Computed values

Within HSE06, Zn on Ga's site next to Zn on Ga's site in wurtzite GaN in P63mc (charge -1, spin 1/2, about Cs symmetry, nucleus: Ga with 4 N at 1.93 to 1.95 Å, 1.93 Å from the atom with the most spin) (remark: the isotropic part lacks core polarization) is found to have a principal ⁶⁹Ga hyperfine value (smallest in size) of -82.3 MHz, a principal ⁶⁹Ga hyperfine value (middle in size) of -83.2 MHz and a principal ⁶⁹Ga hyperfine value (largest in size) of -87.9 MHz.
Within HSE06, platinum at the gallium position (Pt_{Ga}) in beta-Ga2O3 (charge 0, spin 1/2, on the Ga site with 6 O at a mean 2.00 Å, about C1 symmetry, nucleus: Ga with 6 O at 1.94 to 2.06 Å, 3.1 Å from the atom with the most spin) (remark: the isotropic part lacks core polarization) is found to have a principal ⁶⁹Ga hyperfine value (smallest in size) of -14.2 MHz, a principal ⁶⁹Ga hyperfine value (middle in size) of -15.4 MHz and a principal ⁶⁹Ga hyperfine value (largest in size) of -15.8 MHz.